At the rev-vdW-DF2 level, MgN$_{6}$Si$_{3}$Zn$_{2}$ in Cm, #8 (remark: doubtful) shows a directionally averaged hole effective mass (harmonic mean) of 0.693 m_0.
According to LAK, CaMg$_{2}$O$_{12}$S$_{3}$ in P6$_{3}$/m, #176 (remark: doubtful) has a directionally averaged hole effective mass (harmonic mean) of 4.706 m_0.
At the DFT-PBE level, Cd8S4TeSe3 in P3m1 shows a directionally averaged hole effective mass (harmonic mean) of 0.215 m_0 and an energy relative to the composition-weighted average of Cd$_{2}$SSe and Cd$_{2}$STe in their P3m1 forms of 1.514 meV/atom.
According to r2SCAN+rVV10, a sheet of MnP2SnS6 in C2 (2 layers) has a directionally averaged hole effective mass (harmonic mean) of 0.848 m_0 and a max. atomic spin moment m$_{s}$ of 4.376 μB.
According to DFT-PBEsol, Cd$_{4}$Se$_{3}$Te$_{5}$Zn$_{4}$ in Pm, #6 has a directionally averaged hole effective mass (harmonic mean) of 0.164 m_0.
At the PW91 level, Pb2SiGeO8 in Pm shows a directionally averaged hole effective mass (harmonic mean) of 2.895 m_0.
At the DFT-PBE level, Al$_{2}$Bi$_{2}$KLiO$_{12}$Ta$_{2}$ in I4mm, #107 (remark: doubtful) shows a directionally averaged hole effective mass (harmonic mean) of 1.518 m_0.
According to DFT-PBE, HfZrGe2O8 in Cm has a directionally averaged hole effective mass (harmonic mean) of 2.368 m_0.